Simulation summary

compound, space group, case, functional, remark, result
Fe4Ge7Sc4, I4/mmm, -, r2SCAN meta-GGA, -, net magnetic moment μ 0.00 μB/atom
WOsBe, Ima2, -, r2SCAN meta-GGA, -, "αV/3 at 300 K (r2SCAN, full QHA) 5.6 ppm/K; absolute ratio of negative- to positive-Grüneisen mode contributions to thermal expansion at 300 K, calculated with r²SCAN 0.00 %; minimum eigenvalue of the thermal expansion tensor at T = 300 K calculated with r2SCAN 5.4 ppm/K; largest principal value of the r²SCAN thermal expansion tensor at 300 K 5.6 ppm/K"
ZrMnSi2, Immm, -, r2SCAN meta-GGA, -, bulk modulus 134 GPa
CaN2Sn, P-4m2, NSP calculation, r2SCAN meta-GGA, -, G-modulus 25.8 GPa; Young's modulus (Y) 72.1 GPa
Al5Nd3Ni2, P4/mbm, -, r2SCAN meta-GGA, -, average volume per atom 20.0 Å³ per atom
Zr6PdZn, Pm-3, -, r2SCAN meta-GGA, -, G-modulus 28 GPa; Young's modulus (Y) 78 GPa
GeHf3O8, I-42m, -, "r²SCAN for the defects, against the other code's G0W0 band edges", -, p-type Fermi-level pinning energy relative to the G₀W₀ valence band maximum 1.96 eV
AlHO4Si phase Egg (30-2) surface, -, -, r²SCAN+rVV10, -, surface formation energy 1.56 J/m2
Ga2SiTe, I-42d, -, HSE06 hybrid DFT, -, ΔEf -0.21 eV/atom
SSiY2, I41/amd, -, r²SCAN+rVV10, -, net magnetic moment μ 0.00 μB/atom
CsO2Sb, C2/c, -, HSE06 hybrid DFT, -, calculated smallest direct gap 3.44 eV
FeNiS4, P21/c, -, "the RPA on a reaction (on r²SCAN's orbitals, with some energies from r²SCAN)", from its rivals, "V_avg (RPA, vs. Li, lower cutoff 0.05 V) 1.99 V"
Se4SnSrZn, Ama2, -, "G0W0@r²SCAN, before the exciton", -, calculated G0W0 band gap without excitonic effects 3.07 eV
CrO6Pb3, Cmc21, -, r2SCAN meta-GGA, -, bulk modulus 46 GPa
AlGa2N3, Cmc21, -, r2SCAN meta-GGA, -, bulk modulus 202 GPa
Co2Er2Fe, Immm, -, r2SCAN meta-GGA, -, crystallographic density Dx 9.74 g/cc; signed distance to the hull of all other phases (positive above) 26 meV/atom; DOS at the Fermi level 0.64 per eV per atom